Calculated properties

According to B3LYP-D4/C-PCM with 12 explicit outer waters, [Cu(NH3)3(OH)(H2O)]⁺ dissolved in water (square pyramidal, doublet) has a mean coordination bond length ⟨Cu–NH3⟩ of 2.046 Å, an average Cu–OH bond length of 1.985 Å, an average Cu–O distance to the coordinated water molecules of 2.400 Å, a n_HB donated to outer-shell waters of 8 and a number of H-bonds accepted by the solute from the outer waters of 3.